Simulation summary

RPBE on rescaled r2SCAN geometries predicts that a self-supporting film (orientation (111), thickness 1.11 nm) of iridium (Ir) (#225) (5 monolayers) has a maximum atomic magnetic moment of 0.00 μB.
transition-state theory on r2SCAN+rVV10 gives bis(tert-butylimido)bis(dimethylamido)molybdenum adsorbed on a full inhibitor layer of pyridine (bound by pyridine → C5H4N* + ½ H2; 4.6 per nm²) on clean molybdenum (110) surface (simulation cell cross-section 1.54 nm²) (remark: not checked against measurements; with estimated vibrations) a lg(k_des/s⁻¹), molecular desorption, T = 150 °C of 11.7.